Simulation summary

Task: estimate the rev-vdW-DF2 on r2SCAN+rVV10 geometries result for one Ir atom on free-standing graphene with a six-atom hole (one ring) (remark: the same calculation in r2SCAN+rVV10 missed its lab check).
Answer: binding energy at the global-minimum site with respect to the free atom, positive if bound 9.18 eV and lowest-energy-site energy with respect to an adatom on the pristine monolayer -7.67 eV

Task: estimate the LDA + Kubo-Greenwood on PBEsol geometries result for randomly distributed O interstitials in orthorhombic iridium monosilicide [Pnma] (N<sub>defects</sub>/N<sub>sites</sub> = 3.0/100, static ions, directional average) (remark: not checked against measurements; part may come from the host's own distortion).
Answer: residual resistivity ρ<sub>0</sub> 199 μΩ cm and ratio of residual resistivity ρ<sub>0</sub> to defect content 66 μΩ cm per % of sites

Task: estimate the r2SCAN+rVV10//rev-vdW-DF2 result for the reaction AlH3(N(CH3)3)* → AlH2(N(CH3)3)* + H* on Al-terminated θ-CuAl2(001) precovered with 1.1 dmap per nm² (1.83 nm² cell, dmap: 1-dimethylamino-2-propoxide) (remark: the same calculation in rev-vdW-DF2 missed its lab check on clean surfaces' barriers; the surface itself rearranges).
Answer: activation barrier relative to the adsorbed reactant 0.75 eV and transition-state energy referenced to the vapor-phase reactant -1.02 eV

Task: estimate the PBEsol + Boltzmann transport with a constant relaxation time result for hexagonal GaZnLa [P6<sub>3</sub>/mmc] (r2SCAN-relaxed structure) (remark: the same calculation in r2SCAN missed its lab check on Hall coefficients for a constant mean free path; the mean Hall coefficient's sign depends on the scattering that is assumed).
Answer: weak-field ordinary Hall coefficient at 295 K with the magnetic field along the a axis 4.31 ×10⁻¹⁰ m³/C, low-field ordinary R<sub>H</sub> (295 K, H ∥ c) 10.5 ×10⁻¹⁰ m³/C and direction-averaged initial slope dρ_H/dB of the ordinary Hall resistivity at 295 K (negative if electron-like) 6.38 ×10⁻¹⁰ m³/C

Task: estimate the LAK on r2SCAN geometries result for an O atom (bonded to 1 Ga and 3 Zn at 1.93 to 2.04 Å) in In-Ga-Zn oxide (amorphous, 1:1:2 metal atomic ratio) (pristine, quenched model 2) (remark: such values missed their lab check; a learned potential made the glass).
Answer: nuclear quadrupole coupling constant C_Q of ¹⁷O 2.46 MHz

Task: estimate the r2SCAN+rVV10 result for H2O adsorbed on a full inhibitor layer of aniline (bound by aniline + OH* → C6H6N* + H2O; 4.2 per nm²) on Cu native-oxide surrogate, Cu<sub>2</sub>O(100) with 5.6 bridging OH per square nanometer (1.43 nm² supercell) (remark: this method missed its lab check on layers' densities and losses).
Answer: adsorption energy for molecular (undissociated) adsorption, negative if favourable -0.43 eV

Q: What does B3LYP-D4/C-PCM give for the second transition state in the aqueous oxidation of the Si-Ge bond of Si(GeH3)(OH)2-GeH3 (a cluster model of SiGe) by H2O2 with NH3 (3 further explicit waters, etchant at 1 mol/L, its parts already together, multistep oxidation; at this point: Ge-O forms, Si-Ge breaks, O-O breaks and H transfer)?
A: The Si–Ge distance to the leaving group is 2.548 angstrom and the modulus of the imaginary frequency ω<sub>i</sub> is 256 cm-1.

Q: What does r2SCAN+rVV10 give for a shorted capacitor of tetragonal (P4mm) PbTiO3 (001) between Ag(001) electrodes (17 cation planes thick, ending in TiO2, fcc Ag strained to fit the film, abrupt single-domain model) (remark: not checked against measurements)?
A: The mean bulk cation–anion polar displacement along the out-of-plane direction is 0.41 angstrom.

Task: estimate the RPBE//r2SCAN+rVV10 result for the etch step (*Ge)2(*GeCl)SiCl + HCl(g) → (*Ge)(*GeCl)SiCl2 + *GeH (HCl breaking the Si-Ge back bond) on Cl-terminated Si<sub>0.5</sub>Ge<sub>0.5</sub>(100)-(2×1) with one Cl per dimer atom (at the Si atom initially bonded to one Cl (2.04 Å) and three Ge (2.38, 2.39, 2.46 Å), 2.38 Å bond cleaved, 1.22 nm² surface cell) (remark: r2SCAN+rVV10 missed its lab check on barriers; one random arrangement of the alloy).
Answer: E(TS) − E(adsorbed reactants) 2.23 eV, energy of the transition state with respect to the infinitely separated reactants 2.29 eV, reverse barrier 1.21 eV and ΔE‡_overall (maximum of E<sub>j</sub> − E<sub>i</sub> with state j after state i) 2.29 eV

Task: estimate the ωB97X-D3(BJ) result for gaseous RhH(CO)3⁺ (doublet, cation of: tricarbonylhydridorhodium).
Answer: energy of zero-point vibrations 0.882 eV, lowest harmonic wavenumber ν̃_min 74 cm-1 and highest normal-mode frequency (harmonic) 2337 cm-1

Task: estimate the RPBE//r2SCAN+rVV10 result for the removal of one surface atom as SiHCl2(g) on Si(110), with one H on each top Si atom, after adsorbing 4.8 HCl per nm² (1.25 nm² cell) (remark: not checked against measurements; a rebuilt layer, which a real surface needn't reach; an upper bound).
Answer: energy of removal at the most favourable site found, using surface ligands where any are needed 1.78 eV

Task: estimate the PBEsol result for hexagonal Sn<sub>3</sub>Sc<sub>5</sub> [P6<sub>3</sub>/mcm] (r2SCAN-relaxed structure).
Answer: a-axis ρ₀λ figure of merit in the constant-mean-free-path approximation 39.2 ×10⁻¹⁶ Ω m², resistivity–mean free path product for transport along c, constant-λ approximation 31.7 ×10⁻¹⁶ Ω m² and resistivity scaling figure of merit ρλ (constant-λ approximation, from orientation-averaged σ) 36.3 ×10⁻¹⁶ Ω m²